Simulation summary

(101)-oriented alpha-cristobalite SiO2 with 4.9 Q3 Si-OH surface sites per nm², band of the O-H stretch of hydrogen-bonded OH bonded to Si (the higher in wavenumber of 2 such; one mode per cell) at the reacting site after the step O-H* + Hf(MeCp)2Me(OMe) → O-Hf(MeCp)2(OMe)* + CH4, computational cell 1.6 nm² in area by r²SCAN+rVV10 (remark: such values missed their lab check in r2SCAN+rVV10; the product may have lower forms; rough for a hydrogen-bonded group) => anharmonic wavenumber (Morse estimate) 3282 cm-1
β-Si3N4(0001) surface terminated with 6.0 NH2 and 6.0 NH per nm², band of the N-H stretch of weakly hydrogen-bonded NH bonded to two Si (one mode per cell) at the reacting site after the step N-MoF5* + N2H4 → N-MoF4(NHNH2)* + HF (earlier: MoF6 binds at N-H and loses F as HF; one surface proton had also moved), computational cell 1.5 nm² in area by r²SCAN+rVV10 (remark: such values missed their lab check in r2SCAN+rVV10; the product may have lower forms; rough for a hydrogen-bonded group) => anharmonic wavenumber (Morse estimate) 3288 cm-1